HSE06 on r²SCAN geometries run on non-crystalline In–Ga–Zn oxide with [In]:[Ga]:[Zn] = 1:3:6, O atom (bonded to 1 In, 2 Ga and 1 Zn; 2.85 Å from the defect) at an O vacancy holding two H (charge +2; as one H on metal and a hydroxyl; the missing O was bonded to 2 Ga and 1 Zn; nearest metals Ga at 1.8 Å, Ga at 1.9 Å, Zn at 2.6 Å, Zn at 3.2 Å and Ga at 3.4 Å) (remark: such values missed their lab check; a learned potential made the glass) finished: quadrupole coupling C_Q of ¹⁷O = -4.50 MHz
r²SCAN run on non-crystalline In–Ga–Zn oxide with [In]:[Ga]:[Zn] = 1:4:1, O atom (bonded to 2 In and 2 Ga at 1.91 to 2.31 Å), defect-free, quenched sample 4 (remark: such values missed their lab check; a learned potential made the glass) finished: quadrupole coupling C_Q of ¹⁷O = -2.18 MHz, field-gradient asymmetry η = 0.75
LAK on r²SCAN geometries run on amorphous In-Ga oxide (In:Ga = 1:5), O atom (bonded to 1 In and 2 Ga; 3.87 Å from the defect) at an O vacancy with two H 4.0 and 5.8 Å away (charge +2; as one H on metal and a hydroxyl; the missing O was bonded to 3 Ga; the metals nearest to the vacant site are Ga at 2.1 Å, Ga at 2.2 Å, Ga at 2.6 Å, Ga at 2.8 Å and Ga at 3.0 Å) (remark: such values missed their lab check; a learned potential made the glass; includes a lasting rearrangement of the glass) finished: quadrupole coupling C_Q of ¹⁷O = 5.43 MHz
LAK on r²SCAN geometries run on non-crystalline In–Ga–Zn oxide with [In]:[Ga]:[Zn] = 10:1:1, O atom (neighbours In at 2.07 Å (which has 5 O), In at 2.08 Å (5 O), In at 2.17 Å (6 O); 2.62 Å from the defect) at an O vacancy (charge 0; the missing O was bonded to 3 In and 1 Zn; nearest metals In at 2.1 Å, In at 2.1 Å, Zn at 2.6 Å, In at 2.9 Å and Zn at 3.7 Å) (remark: such values missed their lab check; a learned potential made the glass; the sign means little, as η is near 1) finished: quadrupole coupling C_Q of ¹⁷O = -3.70 MHz, field-gradient asymmetry η = 0.87
r²SCAN run on amorphous gallium zinc oxide with an atomic Ga:Zn ratio of 5:1, O atom (of a hydroxyl; neighbours Ga at 2.03 Å (which has 4 O), Ga at 2.10 Å (5 O), Zn at 2.36 Å (5 O); H at 0.981 Å; 0.98 Å from the defect) at interstitial H (charge +1; as a hydroxyl; nearest metals Ga at 2.4 Å, Ga at 2.4 Å, Ga at 2.5 Å, Ga at 2.9 Å and Zn at 3.1 Å) (remark: such values missed their lab check; a learned potential made the glass) finished: quadrupole coupling C_Q of ¹⁷O = 7.21 MHz, field-gradient asymmetry η = 0.45
LAK on r²SCAN geometries run on amorphous In2O3, O atom (bonded to 4 In; 2.59 Å from the defect) at interstitial H (charge -1; as a hydroxyl; nearest metals In at 2.5 Å, In at 2.6 Å, In at 2.7 Å, In at 2.9 Å and In at 3.0 Å) (remark: such values missed their lab check; a learned potential made the glass; it may ionize in a larger cell; metals trap two of the electrons, and in HSE06 such forms are almost never as stable as charge +1; the sign means little, as η is near 1) finished: quadrupole coupling C_Q of ¹⁷O = -0.98 MHz
r²SCAN run on amorphous indium zinc oxide with an atomic In:Zn ratio of 2:1, O atom (bonded to 1 In and 3 Zn; 3.10 Å from the defect) at an O vacancy holding one H (charge -1; as H on metal; the missing O was bonded to 2 In and 2 Zn; nearest metals Zn at 1.8 Å, In at 1.8 Å, Zn at 2.3 Å, In at 2.3 Å and Zn at 3.3 Å) (remark: such values missed their lab check; a learned potential made the glass; the structure isn't a minimum in HSE06; it may ionize in a larger cell; metals trap two of the electrons, and in HSE06 such forms are almost never as stable as charge +1; the sign means little, as η is near 1) finished: quadrupole coupling C_Q of ¹⁷O = -2.16 MHz, field-gradient asymmetry η = 0.95
LAK on r²SCAN geometries run on amorphous Ga-Zn oxide (Ga:Zn = 2:1), O atom (bonded to 2 Ga and 1 Zn; to 2 Ga and 2 Zn without the defect; 1.79 Å from the defect) at an O vacancy (charge 0; the missing O was bonded to 3 Ga; nearest metals Ga at 1.4 Å, Ga at 2.2 Å, Ga at 2.8 Å, Zn at 3.3 Å and Ga at 3.3 Å) (remark: such values missed their lab check; a learned potential made the glass) finished: quadrupole coupling C_Q of ¹⁷O = 4.77 MHz
r²SCAN run on amorphous In-Ga-Zn oxide (In:Ga:Zn = 2:1:1), O atom (bonded to 2 In and 1 Ga; 3.52 Å from the defect) at an O vacancy (charge +2; the missing O was bonded to 2 Ga and 1 Zn; nearest metals Ga at 1.8 Å, Zn at 1.9 Å, Ga at 2.7 Å, Ga at 2.7 Å and Ga at 3.4 Å) (remark: such values missed their lab check; a learned potential made the glass) finished: quadrupole coupling C_Q of ¹⁷O = -4.01 MHz, field-gradient asymmetry η = 0.76
HSE06 on r²SCAN geometries run on amorphous In-Ga oxide (In:Ga = 1:2), O atom (bonded to 1 In and 2 Ga; 3.35 Å from the defect) at interstitial H (charge +1; as a hydroxyl; nearest metals Ga at 2.4 Å, In at 2.8 Å, Ga at 2.8 Å, In at 3.0 Å and Ga at 3.1 Å) (remark: such values missed their lab check; a learned potential made the glass) finished: quadrupole coupling C_Q of ¹⁷O = 5.40 MHz
HSE06 on r²SCAN geometries run on amorphous In-Ga-Zn oxide (In:Ga:Zn = 4:1:1), O atom (bonded to 4 In; 3.80 Å from the defect) at an O vacancy holding one H (charge -1; as H on metal; the missing O was bonded to 4 In; nearest metals In at 1.9 Å, In at 1.9 Å, In at 2.2 Å, In at 2.7 Å and In at 3.9 Å) (remark: such values missed their lab check; a learned potential made the glass; it may ionize in a larger cell; metals trap two of the electrons, and in HSE06 such forms are almost never as stable as charge +1) finished: quadrupole coupling C_Q of ¹⁷O = 2.06 MHz
r²SCAN run on amorphous In-Ga-Zn oxide (In:Ga:Zn = 1:2:1), O atom (of a hydroxyl; neighbours Ga at 1.93 Å (which has 5 O), Ga at 1.93 Å (4 O); H at 0.970 Å; 0.97 Å from the defect) at interstitial H (charge +1; as a hydroxyl; nearest metals Ga at 2.5 Å, Ga at 2.5 Å, Zn at 2.9 Å, In at 3.0 Å and In at 4.0 Å) (remark: such values missed their lab check; a learned potential made the glass; includes a lasting rearrangement of the glass) finished: quadrupole coupling C_Q of ¹⁷O = 7.55 MHz, field-gradient asymmetry η = 0.79
LAK on r²SCAN geometries run on amorphous indium zinc oxide with an atomic In:Zn ratio of 1:2, O atom (bonded to 1 In and 3 Zn; 2.59 Å from the defect) at an O vacancy with one H 4.2 Å away (charge -1; as H on metal; the missing O was bonded to 2 In and 2 Zn; the metals nearest to the vacant site are In at 1.6 Å, Zn at 2.0 Å, Zn at 2.5 Å, In at 3.1 Å and Zn at 3.3 Å) (remark: such values missed their lab check; a learned potential made the glass; it may ionize in a larger cell; metals trap two of the electrons, and in HSE06 such forms are almost never as stable as charge +1; the sign means little, as η is near 1) finished: quadrupole coupling C_Q of ¹⁷O = -2.25 MHz
HSE06 on r²SCAN geometries run on amorphous gallium zinc oxide with an atomic Ga:Zn ratio of 1:2, O atom (bonded to 1 Ga and 3 Zn; 3.14 Å from the defect) at an O vacancy holding one H (charge +1; as H on metal; the missing O was bonded to 1 Ga and 3 Zn; nearest metals Ga at 1.9 Å, Zn at 2.0 Å, Zn at 2.5 Å, Zn at 2.6 Å and Zn at 3.5 Å) (remark: such values missed their lab check; a learned potential made the glass) finished: quadrupole coupling C_Q of ¹⁷O = -3.56 MHz
r²SCAN run on non-crystalline In–Ga–Zn oxide with [In]:[Ga]:[Zn] = 3:2:1, O atom (bonded to 4 In; 3.77 Å from the defect) at interstitial H (charge -1; as H on metal; nearest metals In at 1.8 Å, In at 2.2 Å, Ga at 3.0 Å, Zn at 3.6 Å and In at 3.7 Å) (remark: such values missed their lab check; a learned potential made the glass; usually not the lowest form at this charge; includes a lasting rearrangement of the glass) finished: quadrupole coupling C_Q of ¹⁷O = -2.01 MHz, field-gradient asymmetry η = 0.62
LAK on r²SCAN geometries run on non-crystalline In–Ga–Zn oxide with [In]:[Ga]:[Zn] = 2:3:1, O atom (bonded to 2 In, 1 Ga and 1 Zn; 1.82 Å from the defect) at interstitial H (charge +1; as a hydroxyl; nearest metals Ga at 2.5 Å, Zn at 2.6 Å, Zn at 2.8 Å, In at 2.9 Å and In at 2.9 Å) (remark: such values missed their lab check; a learned potential made the glass) finished: quadrupole coupling C_Q of ¹⁷O = -1.77 MHz